SrAg5 (P6/mmm), +1.5% (11-20) biaxial strain / r2SCAN / DOS within ~0.2 eV of EF: 0.382 states/eV per atom / strain-induced change in total energy: 2.614 meV/atom / mean biaxial stress (tension positive): 1.412 GPa
SrZrAu2Zn2 (P-3m1) / r2SCAN / DOS within ~0.2 eV of EF: 0.630 states/eV per atom / polarization-averaged intraband plasma energy: 4.129 eV / basal-plane Drude plasma energy ħω_p: 4.794 eV / ρ0λ averaged over transport directions: 15.91 10⁻¹⁶ Ω m² / ρ0λ within the basal plane: 12.19 10⁻¹⁶ Ω m²
Pd2Al (Cmc21) / LAK / DOS within ~0.2 eV of EF: 0.290 states/eV per atom
LaAu2Cd2 (I4/mmm), fixed LaAu2Ag2 cell / PBEsol+SOC / DOS within ~0.2 eV of EF: 0.439 states/eV per atom
Y3CoAl3Si2 (P-62m) / HSE06 / DOS within ~0.2 eV of EF: 0.187 states/eV per atom / G_Hill: 81.03 GPa / aggregate Young's modulus Y (VRH): 192.0 GPa / second-order elastic constant C11: 184.9 GPa / second-order elastic constant C12: 45.29 GPa / second-order elastic constant C13: 65.31 GPa
Ta2CO (P4/mmm) / r2SCAN+rVV10 / DOS within ~0.2 eV of EF: 0.455 states/eV per atom / mean Fermi velocity ⟨vF⟩: 6.497 10⁵ m/s
BeSiB (F-43m) / r2SCAN / DOS within ~0.2 eV of EF: 0.339 states/eV per atom / mean Fermi velocity ⟨vF⟩: 10.33 10⁵ m/s / polarization-averaged intraband plasma energy: 10.27 eV / ρ0λ averaged over transport directions: 5.227 10⁻¹⁶ Ω m²
Sn2Pb3Si3 (Cmm2), +1% biaxial strain in (001), no Poisson relaxation / r2SCAN / DOS within ~0.2 eV of EF: 0.119 states/eV per atom / strain-induced change in total energy: 1.948 meV/atom / mean biaxial stress (tension positive): 0.988 GPa
V5Mo3 (P4/mmm) / r2SCAN / DOS within ~0.2 eV of EF: 1.044 states/eV per atom
In2NAs (P-4m2), -1.6% (001) biaxial strain / SCAN / DOS within ~0.2 eV of EF: 0.192 states/eV per atom / mean Fermi velocity ⟨vF⟩: 3.043 10⁵ m/s
IrPt (P4/nmm) / WC / DOS within ~0.2 eV of EF: 1.145 states/eV per atom / mean Fermi velocity ⟨vF⟩: 4.439 10⁵ m/s
Na2Cu2ZrTe4 (C2/m) / r2SCAN+D3(BJ)-ATM / DOS within ~0.2 eV of EF: 0.114 states/eV per atom
Au2AgAl (Cmmm), fixed Au2AgZn cell / HSE03+SOC / DOS within ~0.2 eV of EF: 0.302 states/eV per atom / mean Fermi velocity ⟨vF⟩: 9.474 10⁵ m/s
BaAuCuGe2 (I-4m2) / HSE06 / DOS within ~0.2 eV of EF: 0.314 states/eV per atom
Co2N (Pnnm), +2.4% biaxial strain in the (001) plane, other dimensions held / LDA / DOS within ~0.2 eV of EF: 0.896 states/eV per atom / strain-induced change in total energy: 18.68 meV/atom / mean biaxial stress (tension positive): 14.16 GPa
D019 Ni3Sn, uniaxial [1-100] strain of -2.4% / LDA / DOS within ~0.2 eV of EF: 0.599 states/eV per atom
MoPt2Au2 (P-3m1), +2% strain along [1-100], no Poisson relaxation / optB86b-vdW / DOS within ~0.2 eV of EF: 0.884 states/eV per atom
Au2In3Sn (P-4m2) / r2SCAN+SOC / DOS within ~0.2 eV of EF: 0.283 states/eV per atom
CrB2 (R-3m) / HSE06 / DOS within ~0.2 eV of EF: 0.214 states/eV per atom
TaZr4Zn3 (P4/mmm) / PBEsol / DOS within ~0.2 eV of EF: 0.744 states/eV per atom / G_Hill: 32.65 GPa / aggregate Young's modulus Y (VRH): 89.73 GPa / second-order elastic constant C11: 139.1 GPa / second-order elastic constant C12: 127.6 GPa / second-order elastic constant C13: 102.6 GPa
AgZn2Al (Pmmn) / r2SCAN / DOS within ~0.2 eV of EF: 0.178 states/eV per atom
HfTiPd4Al2 (P-6m2) / r2SCAN+SOC / DOS within ~0.2 eV of EF: 0.618 states/eV per atom
V (Im-3m), +0.75% uniaxial strain along [111] / AM05 (remark: doubtful: the average over energy may be far from the value at the Fermi level itself, and can even change the other way) / DOS within ~0.2 eV of EF: 1.741 states/eV per atom
Mg3HgO4 (Pmm2) / r2SCAN / DOS within ~0.2 eV of EF: 0.016 states/eV per atom
TiAlSe (P4/nmm), fixed ZrAlSe cell / HSE06 / DOS within ~0.2 eV of EF: 0.553 states/eV per atom
SrTi2C2 (I4/mmm), on the lattice of SrMn2C2 / HSE06 / DOS within ~0.2 eV of EF: 0.308 states/eV per atom
Hf4SiC2P (P-6m2) / HSE06 / DOS within ~0.2 eV of EF: 0.256 states/eV per atom
ZrAl2Ga (I4/mmm) / r2SCAN+D3(BJ)-ATM / DOS within ~0.2 eV of EF: 0.285 states/eV per atom / mean Fermi velocity ⟨vF⟩: 7.296 10⁵ m/s
BaLu2As2 (I4/mmm) / PBEsol / DOS within ~0.2 eV of EF: 0.885 states/eV per atom / G_Hill: 19.19 GPa / aggregate Young's modulus Y (VRH): 49.49 GPa / second-order elastic constant C11: 78.77 GPa / second-order elastic constant C12: 27.90 GPa / second-order elastic constant C13: 20.29 GPa
Hg2Cd3 (C2/m) / LDA / DOS within ~0.2 eV of EF: 0.297 states/eV per atom
TaRhCoZn (I-4m2), external pressure of 20 GPa / PBEsol / DOS within ~0.2 eV of EF: 0.349 states/eV per atom / mean Fermi velocity ⟨vF⟩: 5.506 10⁵ m/s
Sn3S (R-3c) / LDA (VWN) / DOS within ~0.2 eV of EF: 0.521 states/eV per atom